DFT results

Q: What does rev-vdW-DF2 give for the reaction Ni(Me-amd)2* → Ni(CH3NC(CH3)NCH2)(Me-amd)* + H* on Al/Ni-terminated NiAl(110) precovered with 12.2 Al per nm² (1.64 nm² cell, Me-amd: N,N'-dimethylacetamidinate) (remark: the surface itself rearranges)?
A: The C-H bond length in the transition state (breaking bond) is 1.70 Å, the TS imaginary mode frequency with a frozen slab (absolute value) is 1050 cm^-1, the net atomic Bader charges summed over the adsorbate in the transition state is -3.45 e and the ZPE correction to the forward barrier is -0.19 eV.

Task: estimate the rev-vdW-DF2 result for the reaction MoO2(acac)2* → MoO2(CH3C(O)CHC(CH2)O)(acac)* + H* on Mo(321) precovered with 5.4 CO per nm² (1.67 nm² cell, acac: acetylacetonate) (remark: the surface itself rearranges; the layer rearranges into a higher form than its reference, and a lower one may exist).
Answer: C-H bond length in the transition state (breaking bond) 1.62 Å, TS imaginary mode frequency with a frozen slab (absolute value) 804 cm^-1, net atomic Bader charges summed over the adsorbate in the transition state -2.01 e and ZPE correction to the forward barrier -0.04 eV